* aqueous oxidation of the Si-H bond of Si(SiH3)(NH2)(OH)-H (a cluster model of silicon with nitrogen) by peracetic acid, 3 further explicit waters, etchant at 1 mol/L, multistep oxidation: r²SCAN-D4/SMD//B3LYP-D4 (remark: this method missed its lab check) Gibbs energy change ΔG for forming the prereaction complex from the separated reactants at 25 °C 17.3 kJ mol⁻¹, G(TS1) − G(separated reactants) for Si–O formation at 25 °C 28.2 kJ mol⁻¹, ΔG of the adduct intermediate with respect to the separate reactants at 25 °C -15.6 kJ mol⁻¹, ΔG‡ of TS2 measured from the separated reactants at 25 °C (H–O formation with Si–H and O–O scission) -6.9 kJ mol⁻¹, relative Gibbs energy of the post-reaction complex (25 °C, separated reactants as zero) -454.4 kJ mol⁻¹
* aqueous reaction of water with the GeO2 model cluster Ge(OH)3-OGe(OH)3 that breaks the Ge–O bond, 3 further explicit waters, in pure water, associative path: PBE0-D3(BJ)/SMD//B3LYP-D4 (remark: this method missed its lab check) Gibbs energy change ΔG for forming the prereaction complex from the separated reactants at 25 °C -4.2 kJ mol⁻¹, G_rel of the 1st intermediate (adduct, T = 25 °C, referenced to separated reactants) 30.8 kJ mol⁻¹, Gibbs free energy of the second intermediate (adduct) relative to the separated reactants at 25 °C 44.8 kJ mol⁻¹, Gibbs free energy of the third intermediate (adduct) relative to the separated reactants at 25 °C 31.9 kJ mol⁻¹, TS4 Gibbs energy ΔG referenced to the separate reactants at 25 °C (Ge–O bond rupture) 32.9 kJ mol⁻¹, relative Gibbs energy of the post-reaction complex (25 °C, separated reactants as zero) 3.9 kJ mol⁻¹